formula; symmetry; case; theory; remark; result
trigonal In2GaP3; No. 156; -1.5% biaxial strain in the (0001) plane; PBEsol+D3(BJ); -; "E_strain 5.487 meV per atom; mean in-plane stress (negative in compression) -2.435 GPa"
beta-tellurium trioxide; -; +1.5% uniaxial strain along [0001]; r2SCAN; -; "E_strain 1.751 meV per atom; applied uniaxial stress (σ > 0 for tension) 3.370 GPa"
trigonal SrZnCdF6; No. 149; +2% biaxial strain in the (0001) plane; CHGNet 0.3.0 (machine-learned potential); -; "E_strain 2.520 meV per atom; mean in-plane stress (negative in compression) 1.264 GPa"
tetragonal BeCdO2; No. 122; +2% uniaxial strain along [100]; r2SCAN; -; "E_strain 1.800 meV per atom; applied uniaxial stress (σ > 0 for tension) 2.861 GPa"
orthorhombic TaPt2; No. 71; +2.4% shear strain between [100] and [010]; PET-MAD-S 1.6 (machine-learned potential); -; "E_strain 3.779 meV per atom; shear stress τ 3.121 GPa"
Li2O; Fm-3m; -4.5% biaxial strain in the (110) plane; r2SCAN; -; "E_strain 25.80 meV per atom; mean in-plane stress (negative in compression) -11.71 GPa"
triclinic Ge4RuP4; No. 1; -3% biaxial strain in the (001) plane; PBEsol; -; "E_strain 23.27 meV per atom; mean in-plane stress (negative in compression) -7.156 GPa"
MgCdSe2; R3m; -1.2% uniaxial strain along [0001]; r2SCAN; -; "E_strain 0.815 meV per atom; applied uniaxial stress (σ > 0 for tension) -0.734 GPa"
rhombohedral Sb2Se2Te; No. 160; +1.2% uniaxial strain along [1-100]; SevenNet-l3i5+D3(BJ) (machine-learned potential); -; "E_strain 0.432 meV per atom; applied uniaxial stress (σ > 0 for tension) 0.421 GPa"
tetragonal ordered Mg0.5Zn0.5O; No. 115; -4.5% biaxial strain in the (001) plane, other dimensions held; LDA; -; "E_strain 48.81 meV per atom; mean in-plane stress (negative in compression) -16.64 GPa"
CdSe; Fm-3m; +1.2% biaxial strain in the (110) plane; PET-MAD-S 1.6 (machine-learned potential); -; "E_strain 1.994 meV per atom; mean in-plane stress (negative in compression) 1.222 GPa"
rhombohedral cadmium cyanamide (CdCN2); No. 166; -0.75% uniaxial strain along [1-100]; PET-OMat-S (machine-learned potential); -; "E_strain 0.190 meV per atom; applied uniaxial stress (σ > 0 for tension) -0.599 GPa"
rhombohedral AuAlS2; No. 166; +1% biaxial strain in the (0001) plane; PET-MAD-S 1.6 (machine-learned potential); -; "E_strain 1.701 meV per atom; mean in-plane stress (negative in compression) 1.358 GPa"
orthorhombic strontium hafnate (SrHfO3); No. 63; +3% biaxial strain in the (001) plane, other dimensions held; PBEsol; -; "E_strain 23.41 meV per atom; mean in-plane stress (negative in compression) 8.753 GPa"
trigonal zinc sulfide (ZnS); No. 156; +1% biaxial strain in the (11-20) plane; Stillinger-Weber (force field); -; "E_strain 1.180 meV per atom; mean in-plane stress (negative in compression) 0.947 GPa"
Cu2CdSiS2Te2; C2; -1% uniaxial strain along [001]; PET-OMat-S (machine-learned potential); -; "E_strain 0.332 meV per atom; applied uniaxial stress (σ > 0 for tension) -0.440 GPa"
tetragonal HfFeGa5; No. 123; -2.4% uniaxial strain along [100]; PET-OMAD-S (machine-learned potential); -; "E_strain 4.253 meV per atom; applied uniaxial stress (σ > 0 for tension) -3.849 GPa"
cubic Sc6Al2CN; No. 225; +2.4% uniaxial strain along [111], other dimensions held; PET-OMAD-S (machine-learned potential); -; "E_strain 6.390 meV per atom; applied uniaxial stress (σ > 0 for tension) 4.859 GPa"
L12 FePt3; No. 221; +0.8% biaxial strain in the (001) plane; MEAM (force field); not the ground state; "E_strain 1.238 meV per atom; mean in-plane stress (negative in compression) 1.702 GPa"
trigonal MgAs2O6; No. 162; -2.4% uniaxial strain along [11-20]; LDA; -; "E_strain 5.188 meV per atom; applied uniaxial stress (σ > 0 for tension) -6.848 GPa"
Ca3GaO; Pm-3m; +0.8% biaxial strain in the (001) plane; HSEsol; doubtful: the k-mesh, or the interpolation on it, may be too coarse; "E_strain 1.095 meV per atom; mean in-plane stress (negative in compression) 0.977 GPa"
Bi2OS2; P4/nmm; +1% biaxial strain in the (001) plane; rVV10; -; "E_strain 2.289 meV per atom; mean in-plane stress (negative in compression) 1.590 GPa"
orthorhombic ordered Cs0.5Li0.5CuBr2; No. 23; +1% uniaxial strain along [100], other dimensions held; MACE-MPA-0+D3(BJ) (machine-learned potential); -; "E_strain 0.229 meV per atom; applied uniaxial stress (σ > 0 for tension) 0.226 GPa"
cubic CaAgRhH6; No. 216; +1.5% uniaxial strain along [001]; LDA; -; "E_strain 0.490 meV per atom; applied uniaxial stress (σ > 0 for tension) 1.194 GPa"